DFT results

| Crystal | Space group | System | Method | Remark | Result |
|---|---|---|---|---|---|
| GeSi6C | P3m1 | - | HSE | - | density of states N(E) averaged over approximately EF ± 0.2 eV 0.027 states/eV per atom |
| VRh | P2/m | -1% biaxial strain in the (001) plane | WC | - | density of states N(E) averaged over approximately EF ± 0.2 eV 0.729 states/eV per atom |
| Ru2Ni | P-3m1 | +1.6% biaxial strain in the (0001) plane | MS2 | - | density of states N(E) averaged over approximately EF ± 0.2 eV 1.404 states/eV per atom; average Fermi velocity 3.603 10⁵ m/s; mean in-plane stress σ∥ (positive = tensile) 9.756 GPa |
| Hf2RuZn | Fm-3m | - | r²SCAN+D3(BJ)+SOC | - | density of states N(E) averaged over approximately EF ± 0.2 eV 0.492 states/eV per atom; average Fermi velocity 3.898 10⁵ m/s |
| Zr4CdGa | I422 | -1% uniaxial strain along [110] | OFR2 | - | density of states N(E) averaged over approximately EF ± 0.2 eV 1.202 states/eV per atom |
| Co2Al2Si | P-3m1 | +2% uniaxial strain along [0001], other dimensions held | HSE | - | density of states N(E) averaged over approximately EF ± 0.2 eV 0.423 states/eV per atom; strain energy per atom 4.323 meV per atom; uniaxial stress (+ tensile, − compressive) 5.523 GPa |
| distrontium cuprate (Sr2CuO3) | Immm | +1% uniaxial strain along [001] | HSE | - | density of states N(E) averaged over approximately EF ± 0.2 eV 0.089 states/eV per atom; strain energy per atom 0.709 meV per atom; uniaxial stress (+ tensile, − compressive) 1.562 GPa |
| Sc2MnRu2Sn | P-3m1 | - | LDA | - | density of states N(E) averaged over approximately EF ± 0.2 eV 0.735 states/eV per atom; spin polarisation of the electronic states near the Fermi level -57.34 %; max. atomic spin moment ms 2.851 Bohr magnetons |
| Zr3SSeTe4 | P3m1 | - | rev-vdW-DF2 | - | density of states N(E) averaged over approximately EF ± 0.2 eV 0.251 states/eV per atom |
| MgLu3O | Pm-3m | on the lattice of MgLa3O | r²SCAN | - | density of states N(E) averaged over approximately EF ± 0.2 eV 0.706 states/eV per atom; Drude plasma energy ħω_p averaged over directions 3.327 eV; orientationally averaged ρλ figure of merit 19.30 10⁻¹⁶ Ω m² |
| BaLaCu4 | P6/mmm | - | r²SCAN | doubtful | density of states N(E) averaged over approximately EF ± 0.2 eV 0.566 states/eV per atom |
| MgYScAl | F-43m | - | GGA-PBEsol | - | density of states N(E) averaged over approximately EF ± 0.2 eV 0.638 states/eV per atom; average Fermi velocity 3.156 10⁵ m/s; G_VRH 39.92 GPa; E_Hill 98.67 GPa; C11 86.00 GPa; C12 50.39 GPa |